First-principles data

[HSE03] MgPd2Cd (Fm-3m), on the lattice of MgPd2Cu: calculated energy band gap = 0.00 eV